Computed values

compound, symmetry, system, functional, result
cubic TiPdZn2, #216, "neutral vacancy on the Ti sublattice (V_Ti), 32-atom supercell", DFT (PBEsol), density of states within about 0.4 eV of the Fermi level 0.575 states/eV per atom
CrMnAl, I4mm, "Fe substituting for Cr, 1 in 9", HSE06 hybrid DFT, density of states within about 0.4 eV of the Fermi level 0.504 states/eV per atom
cubic Sr2MgAg, #225, -, HSE06 hybrid DFT, density of states within about 0.4 eV of the Fermi level 0.711 states/eV per atom
hexagonal Sc5Sn3, #193, "Ga substitutional on Sn (Ga_Sn), on 1 of 12 sublattice sites", r2SCAN+SOC, density of states within about 0.4 eV of the Fermi level 0.653 states/eV per atom
ScHfIrRh, F-43m, "neutral Ir-on-Hf antisite, 32-atom cell", HSE06 hybrid DFT, density of states within about 0.4 eV of the Fermi level 0.438 states/eV per atom
trigonal NbWV2S8, #156, "neutral interstitial O atom (O_i), 36-atom supercell", r2SCAN+rVV10, density of states within about 0.4 eV of the Fermi level 0.237 states/eV per atom; spin polarisation near the Fermi level -29.54 %; net spin moment of the cell 8.058 μB; largest spin moment on one atom 0.990 μB
Y9Al3N2, P-3m1, -, DFT (PBEsol), density of states within about 0.4 eV of the Fermi level 0.651 states/eV per atom
cubic Hf4Co7Ge6, #229, "Pt substitutional on Ge (Pt_Ge), on 1 of 12 sublattice sites", MS-B86bl, density of states within about 0.4 eV of the Fermi level 0.464 states/eV per atom
monoclinic Y3Zn11, #12, -, r2SCAN meta-GGA, density of states within about 0.4 eV of the Fermi level 0.433 states/eV per atom
tetragonal Ca2AlO4, #139, "Zn substitutional on Al (Zn_Al), on 1 of 5 sublattice sites", DFT (PBEsol), density of states within about 0.4 eV of the Fermi level 0.583 states/eV per atom
rhombohedral La3CoBi, #166, "Al substitutional on Co (Al_Co), on 1 of 7 sublattice sites", DFT (PBEsol), density of states within about 0.4 eV of the Fermi level 0.948 states/eV per atom
trigonal Y2PtPd3In2, #156, -, DFT (PBEsol), density of states within about 0.4 eV of the Fermi level 0.541 states/eV per atom